At the PET-OMat-S (machine-learned potential) level, Ru3Ag2Co7 in P3m1, trigonal shows a lowest optical phonon at the zone centre (negative if imaginary) of 27.68 cm⁻¹. According to HSE06, Ba4Zn2Al in R-3m, rhombohedral has a lowest optical phonon at the zone centre (negative if imaginary) of 44.07 cm⁻¹. At the PET-OMat-S (machine-learned potential) level, BeMgO2 in I-42d shows a lowest optical phonon at the zone centre (negative if imaginary) of 275.3 cm⁻¹. According to PBEsol, Hf2NbGa in Cmcm has a lowest optical phonon at the zone centre (negative if imaginary) of 80.22 cm⁻¹. At the PBEsol level, NaTl2TaSe4 in I-42m, tetragonal shows a lowest optical phonon at the zone centre (negative if imaginary) of 29.56 cm⁻¹. At the PET-OMat-S (machine-learned potential) level, Pd2Pt3Ni2 in I4mm, tetragonal shows a lowest optical phonon at the zone centre (negative if imaginary) of 51.41 cm⁻¹. According to PET-OMAD-S (machine-learned potential), CaGa2Se2Te2 in Cccm, orthorhombic has a lowest optical phonon at the zone centre (negative if imaginary) of 37.60 cm⁻¹. At the rVV10 level, Pt2S3Te in P3m1, trigonal shows a lowest optical phonon at the zone centre (negative if imaginary) of 34.77 cm⁻¹. According to Stillinger-Weber (force field), CdHgZnTe3 in P3m1, trigonal has a lowest optical phonon at the zone centre (negative if imaginary) of 38.71 cm⁻¹. According to EAM (force field), Co7Pb in I4/mmm has a lowest optical phonon at the zone centre (negative if imaginary) of -35.21 cm⁻¹. At the SG4 level, Y3Os2Au in P4/mmm shows a lowest optical phonon at the zone centre (negative if imaginary) of 62.75 cm⁻¹. At the optB88-vdW level, HgCdSTe in R3m, rhombohedral shows a lowest optical phonon at the zone centre (negative if imaginary) of 17.82 cm⁻¹. According to PET-OMat-S (machine-learned potential), Mo2Rh3 in I4/mmm, tetragonal has a lowest optical phonon at the zone centre (negative if imaginary) of 33.94 cm⁻¹. According to PBEsol, ReFe in Pmma has a lowest optical phonon at the zone centre (negative if imaginary) of 108.1 cm⁻¹. According to PBEsol, CsNa3S2 in P-4m2, tetragonal has a lowest optical phonon at the zone centre (negative if imaginary) of -26.99 cm⁻¹. According to MACE-MPA-0 (machine-learned potential), Rh4PtSi2 in R-3m, rhombohedral has a lowest optical phonon at the zone centre (negative if imaginary) of 115.5 cm⁻¹.